the aqueous cleavage of the Ge-O bond of Ge(OH)3-OGe(OH)3 (a cluster model of GeO2) by water, no further explicit waters, etchant at 1 mol/L, direct path with no adduct by ωB97M-V/C-PCM//B3LYP-D4 (remark: this method missed its lab check; the change with temperature is unreliable) -> log10 of the per-bond transition state theory rate in s⁻¹ at 80 °C in pure H2O -3.2, log10 of the per-bond transition state theory rate in s⁻¹ at 160 °C in pure H2O -1.2
aqueous-phase oxidation of the Si-Si bond of SiH(OSiH3)2-SiH3 (Si native-oxide cluster model) by H2O2 + HCl, 1 mol dm⁻³ preassociated etchant, 3 further water molecules treated explicitly, oxidation in one elementary step by PBE0-D3(BJ)/SMD//B3LYP-D4 (remark: this method missed its lab check; the change with temperature is unreliable) -> log₁₀(k_TST/s⁻¹) per bond (80 °C, [preassociated etchant] = 1 M) -4.8
GeH(GeH3)(OH)-GeH3 germanium cluster model with its Ge-Ge bond oxidized by H2O2 and HF in aqueous solution, 3 extra waters included explicitly, relative to the preassociated etchant at 1 M, multistep oxidation path by r²SCAN-D4/SMD//B3LYP-D4 (remark: this method missed its lab check; the change with temperature is unreliable; ωB97M-V's barriers for Ge and SiGe are far above those from measured etch rates) -> log₁₀(k_TST/s⁻¹) per bond (80 °C, [preassociated etchant] = 1 M) -2.2
the aqueous oxidation of the Cd-S bond of Cd(OH)(H2O)2-SH (a cluster model of CdS) by Br2, 3 further explicit waters, etchant at 1 mol/L, multistep oxidation by r²SCAN-D4/SMD//B3LYP-D4 (remark: this method missed its lab check; the change with temperature is unreliable; the metal has fewer neighbors than in many solids, so may react far more easily than its film; the metal may hold too few waters; ωB97M-V's barriers on metals are below measured ones) -> decadic logarithm of the Eyring–Polanyi rate per bond in s⁻¹ at 80 °C with etchant at 1 mol dm⁻³ 6.9
the aqueous cleavage of the Si-O bond of SiF-O at a bridgehead of the cage Si(OSiH2O)3SiH (a cluster model of SiO2) by HF2⁻, 3 further explicit waters, etchant at 1 mol/L, associative path by PBE0-D3(BJ)/SMD//B3LYP-D4 (remark: this method missed its lab check; the change with temperature is unreliable) -> decadic logarithm of the Eyring–Polanyi rate per bond in s⁻¹ at 80 °C with etchant at 1 mol dm⁻³ 3.3
the aqueous cleavage of the Zn-O bond of Zn(OH)(H2O)2-OSn(OH)3 (a cluster model of an oxide of In, Ga, Zn or Sn, such as IGZO or ITO) by HF with H3O⁺, 3 further explicit waters, etchant at 1 mol/L, its parts already together, a path on which the metal first binds the new group by PBE0-D3(BJ)/SMD//B3LYP-D4 (remark: this method missed its lab check; the change with temperature is unreliable; the metal has fewer neighbors than in many solids, so may react far more easily than its film; the metal may hold too few waters; ωB97M-V's barriers on metals are below measured ones; forms with a further bridge, which can be much lower, were left out) -> log₁₀(k_TST/s⁻¹) per bond (80 °C, [preassociated etchant] = 1 M) 8.3
aqueous hydrolysis of the germanium model compound GeH2(GeH3)-GeH3 at the Ge-Ge bond, no extra explicit H2O, [etchant] = 1 M, direct route, no adduct by LC-ωPBE-D3(BJ)/SMD//B3LYP-D4 (remark: this method missed its lab check; the change with temperature is unreliable; ωB97M-V's barriers for Ge and SiGe are far above those from measured etch rates) -> log10 of the per-bond transition state theory rate in s⁻¹ at 80 °C in pure H2O -20.1, log10 of the per-bond transition state theory rate in s⁻¹ at 160 °C in pure H2O -14.7
aqueous SiF3-OSiH3 + H3PO4 reaction (Si–O cleavage, SiO2 cluster model), 2 additional explicit water molecules, 1 M etchant, associative mechanism by r²SCAN-D4/SMD//B3LYP-D4 (remark: this method missed its lab check; the change with temperature is unreliable) -> decadic logarithm of the Eyring–Polanyi rate per bond in s⁻¹ at 80 °C with etchant at 1 mol dm⁻³ 4.5, decadic logarithm of the Eyring–Polanyi rate per bond in s⁻¹ at 160 °C with etchant at 1 mol dm⁻³ 4.3
breaking of the Si-O bond in a cluster model of SiO2, Si(OH)2F-OSiH3, on reaction with F⁻ in the aqueous phase, associative path, 1 extra explicit water, 1 M etchant by DLPNO-CCSD(T)/CBS//B3LYP-D4 plus ωB97M-V/SMD solvation (remark: this method missed its lab check; the change with temperature is unreliable; with so few waters the barrier may be far off) -> decadic logarithm of the Eyring–Polanyi rate per bond in s⁻¹ at 80 °C with etchant at 1 mol dm⁻³ 3.3
aqueous cleavage of the Ge-O bond of Ge(GeH3)(OH)2-OGeH3 (a cluster model of germanium's native oxide) by HF with H3O⁺, associative route in 1 M pre-associated etchant with 3 extra explicit solvent waters by PBE0-D3(BJ)/SMD//B3LYP-D4 (remark: this method missed its lab check; the change with temperature is unreliable) -> log₁₀(k_TST/s⁻¹) per bond (80 °C, [preassociated etchant] = 1 M) 7.1
aqueous etching reaction in which HF acts with HCl to split the Si–N bond of Si(NH2)F2-N(SiH3)2 (a model cluster for Si3N4), associative route in 1 M pre-associated etchant with 3 extra explicit solvent waters by LC-ωPBE-D3(BJ)/SMD//B3LYP-D4 (remark: this method missed its lab check; the change with temperature is unreliable; a structure keeps a stray imaginary mode; probably overstates the barrier, as another protonated group would leave first; ωB97M-V's Si-N barriers are far below those from measured etch rates) -> log₁₀(k_TST/s⁻¹) per bond (80 °C, [preassociated etchant] = 1 M) 7.5
aqueous cleavage of the Si-B bond of SiH2(OH)-BH3⁻ (a cluster model of boron-doped silicon) by acid hydrolysis with H3O⁺, 3 more waters included explicitly, 1 mol dm⁻³ etchant, proceeds directly with no adduct by DLPNO-CCSD(T)/CBS//B3LYP-D4 plus ωB97M-V/SMD solvation (remark: this method missed its lab check; the change with temperature is unreliable; probably too high, as the hydronium must stay beside the bond) -> decadic logarithm of the Eyring–Polanyi rate per bond in s⁻¹ at 80 °C with etchant at 1 mol dm⁻³ 1.5, decadic logarithm of the Eyring–Polanyi rate per bond in s⁻¹ at 160 °C with etchant at 1 mol dm⁻³ 2.0
the aqueous oxidation of the In-P bond of In(OH)2(H2O)-PH2 (a cluster model of InP) by H2O2, no further explicit waters, etchant at 1 mol/L, multistep oxidation by DLPNO-CCSD(T)/CBS//B3LYP-D4 plus ωB97M-V/SMD solvation (remark: this method missed its lab check; the change with temperature is unreliable; B3LYP-D4 and ωB97M-V disagree, so the saddle may be misplaced; the metal has fewer neighbors than in many solids, so may react far more easily than its film; the metal may hold too few waters; ωB97M-V's barriers on metals are below measured ones) -> decadic logarithm of the Eyring–Polanyi rate per bond in s⁻¹ at 80 °C with etchant at 1 mol dm⁻³ -5.3
cleavage of the Ga–N bond by aqueous OH⁻ in the GaF2(H2O)-NHGa(OH)2(H2O) cluster model of GaN, reactants plus 3 explicit H2O, etchant conc. 1 M, hydrolysis route by r²SCAN-D4/SMD//B3LYP-D4 (remark: this method missed its lab check; the change with temperature is unreliable; the metal has fewer neighbors than in many solids, so may react far more easily than its film; the metal may hold too few waters; ωB97M-V's barriers on metals are below measured ones; forms with a further bridge, which can be much lower, were left out) -> decadic logarithm of the Eyring–Polanyi rate per bond in s⁻¹ at 80 °C with etchant at 1 mol dm⁻³ 4.9
F⁻-assisted hydrolysis of the Si–O bond in Si(OSiH3)3-OH (SiO2 cluster model) in aqueous solution, 3 additional explicit water molecules, 1 M etchant, associative mechanism by r²SCAN-D4/SMD//B3LYP-D4 (remark: this method missed its lab check; the change with temperature is unreliable) -> decadic logarithm of the Eyring–Polanyi rate per bond in s⁻¹ at 80 °C with etchant at 1 mol dm⁻³ 2.3
NH3-mediated Si–N bond hydrolysis in Si(CH3)3–NHSiH3 (SiCN cluster model) in water, 3 additional explicit water molecules, 1 M etchant, associative mechanism by r²SCAN-D4/SMD//B3LYP-D4 (remark: this method missed its lab check; the change with temperature is unreliable; ωB97M-V's Si-N barriers are far below those from measured etch rates) -> decadic logarithm of the Eyring–Polanyi rate per bond in s⁻¹ at 80 °C with etchant at 1 mol dm⁻³ -4.7